Simulation summary

With transition-state theory on optB88-vdW//r2SCAN+rVV10, we obtain for the reaction O-H* + Hf(NO3)4 → O-Hf(NO3)3* + HNO3 on methyl-terminated amorphous SiO2 with residual OH (2.8 Si-CH3 and 1.4 OH per nm²), a model of SiOCH (1.45 nm² cell, gas at 10 Pa) (remark: r2SCAN+rVV10 missed its lab check on sticking probabilities; one patch of a glass that a learned potential made; the saddle covers only an earlier part of the step; the slab may have a lower form) a Arrhenius activation energy of the reaction from the adsorbed state (250 °C) of 0.38 eV, a log10 of the rate constant of the reaction from the adsorbed state in s⁻¹ (250 °C) of 8.9 and a log10 of the reaction probability per collision (250 °C) of -0.5.